Calculated properties

1. BaGe3Te4 [Pm]: r2SCAN shortest Ba nearest-neighbour distance 3.403 Å, distance from Ba to its farthest first-shell neighbor 3.667 Å